Simulation summary

1. LaCoSi3(100) surface (#107), slab thickness = 6.2 Å: DFT-r2SCAN mean density of states in a window of roughly ±0.2 eV centred on E_F 0.446 states/eV per atom
2. HfZrAsP (#160): DFT-HSE06 mean density of states in a window of roughly ±0.2 eV centred on E_F 0.083 states/eV per atom